Computed values

B2GP-PLYP-D3(BJ)//ωB97X-D3(BJ) run on gas-phase dissociative electron attachment e⁻ + FeCp2 → FeCp⁻ + Cp (remark: not checked against measurements) finished: 0 K thermochemical limit for the reaction = 4.10 eV
CCSD(T)//ωB97X-D3(BJ) run on gas-phase dissociative ionization e⁻ + BCl(OtBu) → B(OtBu) + Cl⁺ + 2 e⁻ (remark: not checked against measurements) finished: 0 K thermochemical limit for the reaction = 15.91 eV
ωB97M-V//ωB97X-D3(BJ) run on gas-phase dissociative electron attachment e⁻ + Si(NMe2)(OMe)2 → Si(OMe)2 + NMe2⁻ (remark: not checked against measurements) finished: 0 K thermochemical limit for the reaction = 1.30 eV
CCSD(T)//ωB97X-D3(BJ) run on gas-phase dissociative electron attachment e⁻ + AlH(NHtBu) → AlH + NHtBu⁻ (remark: not checked against measurements) finished: 0 K thermochemical limit for the reaction = 1.99 eV
PBE0-D3(BJ)//ωB97X-D3(BJ) run on dissociative electron attachment to gas-phase InFCl2 yielding InFCl⁻ + Cl (remark: not checked against measurements) finished: 0 K thermochemical limit for the reaction = 0.41 eV
r2SCAN-D4//ωB97X-D3(BJ) run on H⁺ fragment ion production via e⁻ + SiH3(OCH2CF3) → SiH2(OCH2CF3) + H⁺ + 2e⁻ in the gas phase (remark: not checked against measurements) finished: 0 K thermochemical limit for the reaction = 17.33 eV
CCSD(T)//ωB97X-D3(BJ) run on ion-pair production in the gas phase (e + TeH(SiH3) → SiH3⁺ + TeH⁻ + e) (remark: not checked against measurements) finished: 0 K thermochemical limit for the reaction = 8.68 eV
ωB97M-V//ωB97X-D3(BJ) run on gas-phase dissociative electron attachment e⁻ + TaCl(OMe) → TaCl⁻ + OCH3 (remark: not checked against measurements; a ground state's spin is unsure; spin-contaminated) finished: 0 K thermochemical limit for the reaction = 4.23 eV
ωB97M-V//ωB97X-D3(BJ) run on gas-phase dissociative ionization e⁻ + SiH3Me → SiH2Me⁺ + H + 2 e⁻ (remark: not checked against measurements) finished: 0 K thermochemical limit for the reaction = 11.17 eV
PBE0-D3(BJ)//ωB97X-D3(BJ) run on the gas-phase ion-pair formation e⁻ + MoF4(NH2) → MoF3(NH2)⁺ + F⁻ + e⁻ (remark: not checked against measurements) finished: 0 K thermochemical limit for the reaction = 9.41 eV
PBE0-D3(BJ)//ωB97X-D3(BJ) run on gas-phase dissociative electron attachment e⁻ + iPrNH2 → CH3CHNH2 + CH3⁻, parent molecule: isopropylamine (remark: not checked against measurements) finished: 0 K thermochemical limit for the reaction = 3.41 eV
ωB97M-V//ωB97X-D3(BJ) run on gas-phase ion-pair formation e⁻ + Mn(MeCp) → Mn⁺ + MeCp⁻ + e⁻ (remark: not checked against measurements) finished: 0 K thermochemical limit for the reaction = 8.03 eV
r2SCAN-D4//ωB97X-D3(BJ) run on gas-phase DEA pathway of IrCl(NH2) with IrCl⁻ as the ionic fragment and NH2 as the neutral fragment (remark: not checked against measurements; a ground state's spin is unsure) finished: 0 K thermochemical limit for the reaction = 1.64 eV
r2SCAN-D4//ωB97X-D3(BJ) run on gas-phase dissociative electron attachment e⁻ + OiPr → iPr⁻ + O, parent molecule: isopropoxyl radical (remark: not checked against measurements) finished: 0 K thermochemical limit for the reaction = 4.34 eV
ωB97M-V//ωB97X-D3(BJ) run on dissociative electron attachment to gas-phase NbO(NH2)3 forming NH2⁻ and NbO(NH2)2 (remark: not checked against measurements; a structure keeps a stray imaginary mode) finished: 0 K thermochemical limit for the reaction = 3.33 eV
r2SCAN-D4//ωB97X-D3(BJ) run on the gas-phase dissociative electron attachment e⁻ + Al(CF3)Cl → AlCl + CF3⁻ (remark: not checked against measurements) finished: 0 K thermochemical limit for the reaction = -0.10 eV
PBE0-D3(BJ)//ωB97X-D3(BJ) run on Cl⁻ production by DEA to gas-phase GaCl3(OH2) with GaCl2(OH2) as the neutral fragment (remark: not checked against measurements) finished: 0 K thermochemical limit for the reaction = 0.73 eV
CCSD(T)//ωB97X-D3(BJ) run on the gas-phase dissociative ionization e⁻ + MgCl(NHMe) → Mg(NHMe) + Cl⁺ + 2 e⁻ (remark: not checked against measurements) finished: 0 K thermochemical limit for the reaction = 17.75 eV
ωB97M-V//ωB97X-D3(BJ) run on gas-phase DEA pathway of Fe(CO)2 with Fe(CO)⁻ as the ionic fragment and CO as the neutral fragment (remark: not checked against measurements; spin-contaminated) finished: 0 K thermochemical limit for the reaction = 0.48 eV
ωB97M-V//ωB97X-D3(BJ) run on gas-phase dissociative electron attachment e⁻ + NiCl2(NCMe) → NiCl(NCMe)⁻ + Cl, NCMe: acetonitrile (remark: not checked against measurements; spin-contaminated) finished: 0 K thermochemical limit for the reaction = 2.36 eV
ωB97M-V//ωB97X-D3(BJ) run on the gas-phase dissociative ionization e⁻ + Hf(NMe2)(OH)2 → Hf(OH)2⁺ + NMe2 + 2 e⁻ (remark: not checked against measurements) finished: 0 K thermochemical limit for the reaction = 10.31 eV
r2SCAN-D4//ωB97X-D3(BJ) run on the gas-phase ion-pair formation e⁻ + Ti(NMe2)(OH)2 → Ti(NMe2)(OH)⁺ + OH⁻ + e⁻ (remark: not checked against measurements) finished: 0 K thermochemical limit for the reaction = 9.79 eV
B2GP-PLYP-D3(BJ)//ωB97X-D3(BJ) run on electron-impact cracking of CrBr4 gas to CrBr3⁺ + Br + 2e⁻ (remark: not checked against measurements; the double hybrid and the other functionals disagree; spin-contaminated; a ground state's spin is unsure) finished: 0 K thermochemical limit for the reaction = 12.43 eV
B2GP-PLYP-D3(BJ)//ωB97X-D3(BJ) run on gas-phase ion-pair formation e⁻ + TeMeBr → TeBr⁻ + CH3⁺ + e⁻ (remark: not checked against measurements) finished: 0 K thermochemical limit for the reaction = 9.62 eV